Computed values

When ordered InSe0.5S0.5 (P-6m2) is calculated with PBE+D3(BJ), the mean electron mass is 0.10 m_e.
When ordered Ga0.125Al0.875P (Pm) (-1% strain applied along the [010] axis) is calculated with LAK, the mean electron mass is 0.35 m_e.
We ran LDA on Al3SbAs2 (P3m1) and found that its mean electron mass is 0.09 m_e.
When NaPbI3 (Pm-3m) is calculated with PBEsol, the mean electron mass is 0.16 m_e.
We ran PBEsol on Li2GeMoO6 (R-3) (pressure: 8 GPa) (remark: doubtful) and found that its mean electron mass is 1.47 m_e.
When Al3BiO6 (R3) is calculated with r2SCAN, the mean electron mass is 0.63 m_e.
When Al2Ga2InAs5 (Cm) (-2% strain applied along the [010] axis) is calculated with PBEsol, the mean electron mass is 0.04 m_e.
When ordered W0.5Mo0.5O3 (P2_1/m) (+2% (001) biaxial strain) is calculated with WC, the mean electron mass is 0.68 m_e.